Formula, Space group, System, Theory, Remark, Result
Au(111) [Fm-3m] on a CaWO4(112) [I4_1/a] substrate, -, -, r2SCAN+rVV10 with HSE06 band edges, this method failed a lab check: a barrier's change between two metals on one substrate, n-SBH 2.05 eV; p-SBH 3.53 eV
I41/a CaMoO4(001) on Ia-3 Lu2O3(100), -, -, r2SCAN+rVV10 with HSE06 band edges, -, valence band step from Lu2O3 to CaMoO4 -0.800 eV; conduction band step from Lu2O3 to CaMoO4 -1.70 eV
CaSe(100) [Fm-3m] grown on Ba3MgNb2O9(01-11) [P-3m1], -, -, r2SCAN+rVV10, -, work of interfacial separation 1.43 J m⁻²; minimum interfacial distance 2.60 Å; interface dipole potential step ΔV 0.678 eV
Pm-3m BaSnO3(100) on C2/c Ba2ZnO3(001), -, -, r2SCAN+rVV10, -, work of interfacial separation 2.41 J m⁻²; minimum interfacial distance 2.03 Å; interface dipole potential step ΔV 1.61 eV
TaNiAl, Cmcm, -, r²SCAN, -, max. atomic moment 0.25 μ_B; saturation magnetization 0.16 T; absolute value of the spin polarization at EF 1 %; min(E_non-FM) − EFM 5.8 meV per magnetic atom
"Nb2Se(100) [C2/m] on a NaCl(110) [Fm-3m] substrate, lattice match 2", -, -, r2SCAN+rVV10 with HSE06 band edges, this method failed a lab check: a barrier's change between two metals on one substrate, n-SBH 2.03 eV; p-SBH 4.66 eV
Ga2AsSb(001)–Os interface, -, -, r2SCAN with HSE06 band edges, this method failed a lab check: a barrier's change between two contacts on one III–V crystal; this method failed a lab check: a barrier's change between two nitrides or other such compounds on Si or Ge, n-SBH 0.0414 eV; p-SBH 0.370 eV
Fm-3m LiBr(100) on F-43m ZrCoBi(100), -, -, r2SCAN+rVV10 with HSE06 band edges, -, valence band step from ZrCoBi to LiBr -3.44 eV; conduction band step from ZrCoBi to LiBr 1.39 eV
"Fm-3m BaF2(110) on Pnnm PtO2(110), fit 3", -, -, r2SCAN+rVV10, -, work of interfacial separation 0.846 J m⁻²; minimum interfacial distance 2.01 Å; interface dipole potential step ΔV -2.73 eV
junction between In0.5Ga0.5As0.9375Sb0.0625 and GaAs0.0625Sb0.9375 grown on InP(001), -, -, HSE06 + SOC, -, conduction band step from In0.5Ga0.5As0.9375Sb0.0625 to GaAs0.0625Sb0.9375 0.822 eV; valence band step from GaAs0.0625Sb0.9375 to In0.5Ga0.5As0.9375Sb0.0625 -0.697 eV; computed Eg(In0.5Ga0.5As0.9375Sb0.0625) 0.562 eV; computed Eg(GaAs0.0625Sb0.9375) 0.688 eV
Ti8Ga4N, P63/mmc, (10-12) surface, r²SCAN, -, specific surface energy 1.86 J m⁻²
amorphous Al0.5Mg0.5O0.76N0.33 on GaN, -, -, r²SCAN, a learned potential made the glass, gate dielectric density 2.89 g cm⁻³; optical permittivity of the dielectric 3.24
InAs(001)–NbC interface, -, -, r²SCAN, -, specific interfacial energy 1.05 J m⁻²
Ta7C3, P6_3, -, r²SCAN, -, elastic shear modulus 100 GPa; elastic modulus (E) 265 GPa
"TiW(100) [Fd-3m] [bcc (100)] grown on BAs(100) [F-43m], lattice match 2", -, -, r2SCAN+rVV10, -, minimum interfacial distance 2.24 Å
NaSbO3/BiAlO3 on NdGaO3(001), -, -, a dielectric-dependent hybrid + SOC, this method failed a lab check: barrier for electrons, conduction band step from NaSbO3 to BiAlO3 0.580 eV